First-principles data

compound  symmetry  functional  magnitude of the spin polarization at the Fermi level [%]  energy gain of the FM state over the most stable alternative spin configuration [meV per magnetic atom]
tetragonal Fe3Ni  P4/mmm  r2SCAN  64  53